Simulation summary

* Sr3TaSb3O (Pnma), temperature: 600, carriers: holes, doping: 19: AMSET, without screening, in r2SCAN with spin-orbit coupling AMSET-calculated hole mobility μ$_{h}$ at 600 K 5 cm2/V·s, AMSET thermopower at 600 K for 10¹⁹ cm⁻³ hole doping 398 uV/K, maximum p-type power factor at 600 K from AMSET 2.9 μW/(cm K²)
* Cu$_{2}$BeGeTe$_{4}$ (#82): AMSET without the carriers' screening of phonons (r2SCAN's bands fitted to HSE06's, with spin-orbit coupling) AMSET-calculated hole mobility μ$_{h}$ at 600 K 260 cm2/V·s, AMSET thermopower at 600 K for 10¹⁹ cm⁻³ hole doping 339 uV/K, hole mobility μ$_{h}$ at 600 K along the second-highest-mobility axis (AMSET) 245 cm2/V·s, hole POP scattering rate at 600 K (undoped crystal) 13.6 per ps, relative contribution of polar optical phonons to hole scattering in the pure crystal at 600 K 81 %, σ (p = 10¹⁹ cm⁻³, 600 K, AMSET) 237 S/cm
* Ag2BeSiTe4 (I-4): AMSET without the carriers' screening of phonons (r2SCAN's bands fitted to HSE06's, with spin-orbit coupling) AMSET-calculated hole mobility μ$_{h}$ at 600 K 78 cm2/V·s, maximum p-type power factor at 600 K from AMSET 19.2 μW/(cm K²), AMSET thermopower at 600 K for 10¹⁹ cm⁻³ hole doping 327 uV/K, figure of merit zT at 600 K and optimal hole doping, using an assumed value of κ$_{l}$ 0.61, hole mobility μ$_{h}$ at 600 K along the second-highest-mobility axis (AMSET) 72 cm2/V·s, hole POP scattering rate at 600 K (undoped crystal) 44.4 per ps
* Sr5Bi2O2 (P4/mmm): AMSET without the carriers' screening of phonons (r2SCAN's bands fitted to HSE06's, with spin-orbit coupling) AMSET-calculated hole mobility μ$_{h}$ at 600 K 44 cm2/V·s, maximum p-type power factor at 600 K from AMSET 4.8 μW/(cm K²), AMSET thermopower at 600 K for 10¹⁹ cm⁻³ hole doping 222 uV/K, figure of merit zT at 600 K and optimal hole doping, using an assumed value of κ$_{l}$ 0.20, hole mobility μ$_{h}$ at 600 K along the second-highest-mobility axis (AMSET) 57 cm2/V·s, hole POP scattering rate at 600 K (undoped crystal) 171.1 per ps
* Sn$_{3}$S$_{4}$ (tin sulfide) (#12): AMSET without the carriers' screening of phonons (r2SCAN's bands fitted to HSE06's, with spin-orbit coupling) AMSET-calculated hole mobility μ$_{h}$ at 600 K 25 cm2/V·s, maximum p-type power factor at 600 K from AMSET 7.7 μW/(cm K²), AMSET thermopower at 600 K for 10¹⁹ cm⁻³ hole doping 311 uV/K, figure of merit zT at 600 K and optimal hole doping, using an assumed value of κ$_{l}$ 0.29, hole mobility μ$_{h}$ at 600 K along the second-highest-mobility axis (AMSET) 16 cm2/V·s, hole POP scattering rate at 600 K (undoped crystal) 139.8 per ps
* Bi3AlS6 (Cmc21): AMSET without the carriers' screening of phonons (r2SCAN's bands fitted to HSE06's, with spin-orbit coupling) AMSET-calculated hole mobility μ$_{h}$ at 600 K 2 cm2/V·s, maximum p-type power factor at 600 K from AMSET 8.4 μW/(cm K²), AMSET thermopower at 600 K for 10¹⁹ cm⁻³ hole doping 555 uV/K, figure of merit zT at 600 K and optimal hole doping, using an assumed value of κ$_{l}$ 0.43, hole mobility μ$_{h}$ at 600 K along the second-highest-mobility axis (AMSET) 2 cm2/V·s, hole POP scattering rate at 600 K (undoped crystal) 398.9 per ps
* chalcopyrite CuAlSe$_{2}$ (#122), temperature: 600, carriers: holes, doping: 19: AMSET, without screening, in r2SCAN with spin-orbit coupling AMSET-calculated hole mobility μ$_{h}$ at 600 K 12 cm2/V·s, AMSET thermopower at 600 K for 10¹⁹ cm⁻³ hole doping 469 uV/K, maximum p-type power factor at 600 K from AMSET 16.0 μW/(cm K²)
* NaSb (sodium antimonide) (#14): AMSET without the carriers' screening of phonons (r2SCAN's bands fitted to HSE06's, with spin-orbit coupling) AMSET-calculated hole mobility μ$_{h}$ at 600 K 9 cm2/V·s, maximum p-type power factor at 600 K from AMSET 9.7 μW/(cm K²), AMSET thermopower at 600 K for 10¹⁹ cm⁻³ hole doping 457 uV/K, figure of merit zT at 600 K and optimal hole doping, using an assumed value of κ$_{l}$ 0.48, hole mobility μ$_{h}$ at 600 K along the second-highest-mobility axis (AMSET) 10 cm2/V·s, hole POP scattering rate at 600 K (undoped crystal) 156.5 per ps
* chalcopyrite AgGaS2 (I-42d): AMSET without the carriers' screening of phonons (r2SCAN's bands fitted to HSE06's, with spin-orbit coupling) AMSET-calculated hole mobility μ$_{h}$ at 600 K 7 cm2/V·s, maximum p-type power factor at 600 K from AMSET 10.2 μW/(cm K²), AMSET thermopower at 600 K for 10¹⁹ cm⁻³ hole doping 472 uV/K, figure of merit zT at 600 K and optimal hole doping, using an assumed value of κ$_{l}$ 0.42, hole mobility μ$_{h}$ at 600 K along the second-highest-mobility axis (AMSET) 6 cm2/V·s, hole POP scattering rate at 600 K (undoped crystal) 187.2 per ps
* wurtzite-derived Mg2SbN3 (Cmc21): AMSET without the carriers' screening of phonons (r2SCAN's bands fitted to HSE06's, with spin-orbit coupling) AMSET-calculated hole mobility μ$_{h}$ at 600 K 7 cm2/V·s, maximum p-type power factor at 600 K from AMSET 3.8 μW/(cm K²), AMSET thermopower at 600 K for 10¹⁹ cm⁻³ hole doping 425 uV/K, figure of merit zT at 600 K and optimal hole doping, using an assumed value of κ$_{l}$ 0.20, hole mobility μ$_{h}$ at 600 K along the second-highest-mobility axis (AMSET) 2 cm2/V·s, hole POP scattering rate at 600 K (undoped crystal) 136.8 per ps
* ternary skutterudite Rh$_{2}$Ge$_{3}$S$_{3}$: AMSET without the carriers' screening of phonons (r2SCAN's bands fitted to HSE06's, with spin-orbit coupling) AMSET-calculated hole mobility μ$_{h}$ at 600 K 117 cm2/V·s, maximum p-type power factor at 600 K from AMSET 11.1 μW/(cm K²), AMSET thermopower at 600 K for 10¹⁹ cm⁻³ hole doping 239 uV/K, figure of merit zT at 600 K and optimal hole doping, using an assumed value of κ$_{l}$ 0.46, hole mobility μ$_{h}$ at 600 K along the second-highest-mobility axis (AMSET) 113 cm2/V·s, hole POP scattering rate at 600 K (undoped crystal) 45.0 per ps
* hexagonal antiperovskite Ba$_{3}$BiN, temperature: 600, bands: hse06, carriers: holes, doping: 19: AMSET without the carriers' screening of phonons (r2SCAN's bands fitted to HSE06's, without spin-orbit coupling) AMSET-calculated hole mobility μ$_{h}$ at 600 K 15 cm2/V·s, hole mobility μ$_{h}$ at 600 K along the second-highest-mobility axis (AMSET) 14 cm2/V·s, relative contribution of polar optical phonons to hole scattering in the pure crystal at 600 K 98 %, hole POP scattering rate at 600 K (undoped crystal) 238.6 per ps, AMSET carrier mobility at a p-type doping level of 10¹⁹ cm⁻³ and T = 600 K 14 cm2/V·s, σ (p = 10¹⁹ cm⁻³, 600 K, AMSET) 23 S/cm
* KAlTe$_{2}$ (potassium aluminum telluride) (#140): AMSET without the carriers' screening of phonons (r2SCAN's bands fitted to HSE06's, with spin-orbit coupling) AMSET-calculated hole mobility μ$_{h}$ at 600 K 7 cm2/V·s, maximum p-type power factor at 600 K from AMSET 10.1 μW/(cm K²), AMSET thermopower at 600 K for 10¹⁹ cm⁻³ hole doping 472 uV/K, figure of merit zT at 600 K and optimal hole doping, using an assumed value of κ$_{l}$ 0.46, hole mobility μ$_{h}$ at 600 K along the second-highest-mobility axis (AMSET) 7 cm2/V·s, hole POP scattering rate at 600 K (undoped crystal) 236.7 per ps
* Ca$_{4}$Ag$_{2}$O$_{7}$ (calcium silver oxide) (#14): AMSET without the carriers' screening of phonons (r2SCAN's bands fitted to HSE06's, with spin-orbit coupling) AMSET-calculated hole mobility μ$_{h}$ at 600 K 5 cm2/V·s, maximum p-type power factor at 600 K from AMSET 3.9 μW/(cm K²), AMSET thermopower at 600 K for 10¹⁹ cm⁻³ hole doping 420 uV/K, figure of merit zT at 600 K and optimal hole doping, using an assumed value of κ$_{l}$ 0.21, hole mobility μ$_{h}$ at 600 K along the second-highest-mobility axis (AMSET) 6 cm2/V·s, hole POP scattering rate at 600 K (undoped crystal) 297.7 per ps
* Ge$_{2}$SiS$_{6}$ (#15): AMSET without the carriers' screening of phonons (r2SCAN's bands fitted to HSE06's, with spin-orbit coupling) AMSET-calculated hole mobility μ$_{h}$ at 600 K 4 cm2/V·s, maximum p-type power factor at 600 K from AMSET 2.8 μW/(cm K²), AMSET thermopower at 600 K for 10¹⁹ cm⁻³ hole doping 438 uV/K, figure of merit zT at 600 K and optimal hole doping, using an assumed value of κ$_{l}$ 0.16, hole mobility μ$_{h}$ at 600 K along the second-highest-mobility axis (AMSET) 4 cm2/V·s, hole POP scattering rate at 600 K (undoped crystal) 277.3 per ps
* HgZn$_{3}$Se$_{4}$ (mercury zinc selenide) (#31), temperature: 600, bands: hse06, carriers: holes, doping: 19: AMSET without the carriers' screening of phonons (r2SCAN's bands fitted to HSE06's, without spin-orbit coupling) AMSET-calculated hole mobility μ$_{h}$ at 600 K 8 cm2/V·s, hole mobility μ$_{h}$ at 600 K along the second-highest-mobility axis (AMSET) 8 cm2/V·s, relative contribution of polar optical phonons to hole scattering in the pure crystal at 600 K 95 %, hole POP scattering rate at 600 K (undoped crystal) 227.7 per ps, AMSET carrier mobility at a p-type doping level of 10¹⁹ cm⁻³ and T = 600 K 7 cm2/V·s, σ (p = 10¹⁹ cm⁻³, 600 K, AMSET) 12 S/cm
* Ag$_{2}$Ga$_{2}$SeS$_{3}$ (#5): AMSET without the carriers' screening of phonons (r2SCAN's bands fitted to HSE06's, with spin-orbit coupling) AMSET-calculated hole mobility μ$_{h}$ at 600 K 7 cm2/V·s, maximum p-type power factor at 600 K from AMSET 7.0 μW/(cm K²), AMSET thermopower at 600 K for 10¹⁹ cm⁻³ hole doping 447 uV/K, figure of merit zT at 600 K and optimal hole doping, using an assumed value of κ$_{l}$ 0.32, hole mobility μ$_{h}$ at 600 K along the second-highest-mobility axis (AMSET) 6 cm2/V·s, hole POP scattering rate at 600 K (undoped crystal) 201.2 per ps
* Cu$_{2}$CdGeTeS$_{3}$ (#8), temperature: 600, carriers: holes, doping: 19: AMSET, without screening, in r2SCAN with spin-orbit coupling AMSET-calculated hole mobility μ$_{h}$ at 600 K 16 cm2/V·s, AMSET thermopower at 600 K for 10¹⁹ cm⁻³ hole doping 483 uV/K, maximum p-type power factor at 600 K from AMSET 24.5 μW/(cm K²)
* CuInSiS$_{4}$ (#82): AMSET without the carriers' screening of phonons (r2SCAN's bands fitted to HSE06's, with spin-orbit coupling) AMSET-calculated hole mobility μ$_{h}$ at 600 K 3 cm2/V·s, maximum p-type power factor at 600 K from AMSET 9.1 μW/(cm K²), AMSET thermopower at 600 K for 10¹⁹ cm⁻³ hole doping 551 uV/K, figure of merit zT at 600 K and optimal hole doping, using an assumed value of κ$_{l}$ 0.45, hole mobility μ$_{h}$ at 600 K along the second-highest-mobility axis (AMSET) 3 cm2/V·s, hole POP scattering rate at 600 K (undoped crystal) 275.7 per ps
* TlInS$_{2}$-III: AMSET without the carriers' screening of phonons (r2SCAN's bands fitted to HSE06's, with spin-orbit coupling) AMSET-calculated hole mobility μ$_{h}$ at 600 K 16 cm2/V·s, maximum p-type power factor at 600 K from AMSET 5.9 μW/(cm K²), AMSET thermopower at 600 K for 10¹⁹ cm⁻³ hole doping 345 uV/K, figure of merit zT at 600 K and optimal hole doping, using an assumed value of κ$_{l}$ 0.29, hole mobility μ$_{h}$ at 600 K along the second-highest-mobility axis (AMSET) 4 cm2/V·s, hole POP scattering rate at 600 K (undoped crystal) 237.3 per ps
* CuZn$_{2}$InSe$_{4}$ (copper zinc indium selenide) (#121), temperature: 600, bands: hse06, carriers: holes, doping: 19: AMSET without the carriers' screening of phonons (r2SCAN's bands fitted to HSE06's, with spin-orbit coupling) AMSET-calculated hole mobility μ$_{h}$ at 600 K 18 cm2/V·s, hole mobility μ$_{h}$ at 600 K along the second-highest-mobility axis (AMSET) 18 cm2/V·s, relative contribution of polar optical phonons to hole scattering in the pure crystal at 600 K 97 %, hole POP scattering rate at 600 K (undoped crystal) 111.6 per ps, AMSET carrier mobility at a p-type doping level of 10¹⁹ cm⁻³ and T = 600 K 15 cm2/V·s, σ (p = 10¹⁹ cm⁻³, 600 K, AMSET) 24 S/cm
* ZnBe2Te3 (Imm2), temperature: 600, bands: hse06, carriers: holes, doping: 19: AMSET without the carriers' screening of phonons (r2SCAN's bands fitted to HSE06's, with spin-orbit coupling) AMSET-calculated hole mobility μ$_{h}$ at 600 K 57 cm2/V·s, hole mobility μ$_{h}$ at 600 K along the second-highest-mobility axis (AMSET) 53 cm2/V·s, relative contribution of polar optical phonons to hole scattering in the pure crystal at 600 K 92 %, hole POP scattering rate at 600 K (undoped crystal) 62.7 per ps, AMSET carrier mobility at a p-type doping level of 10¹⁹ cm⁻³ and T = 600 K 40 cm2/V·s, σ (p = 10¹⁹ cm⁻³, 600 K, AMSET) 64 S/cm
* ZnInPS (#160): AMSET without the carriers' screening of phonons (r2SCAN's bands fitted to HSE06's, with spin-orbit coupling) AMSET-calculated hole mobility μ$_{h}$ at 600 K 23 cm2/V·s, maximum p-type power factor at 600 K from AMSET 14.4 μW/(cm K²), AMSET thermopower at 600 K for 10¹⁹ cm⁻³ hole doping 388 uV/K, figure of merit zT at 600 K and optimal hole doping, using an assumed value of κ$_{l}$ 0.53, hole mobility μ$_{h}$ at 600 K along the second-highest-mobility axis (AMSET) 33 cm2/V·s, hole POP scattering rate at 600 K (undoped crystal) 120.0 per ps